1. Rh4FeCoS8 (space group F-43m, No. 216), neutral Rh monovacancy (V(Rh)), Rh-rich growth conditions: DFT-r2SCAN (remark: ends as Co on Rh's site beside a vacancy of Co) total magnetic moment change ΔM 5 μ_B
2. Zn5Au4Sr2 (space group Fmmm, No. 69), recoil-free γ-ray resonance absorption by gold-197: DFT-r2SCAN Au quadrupole splitting -1.42 mm/s, zz component of the Au electric-field-gradient tensor in its principal axis system -13.4 ×10²¹ V/m², electric field gradient asymmetry η at the gold nucleus 0.09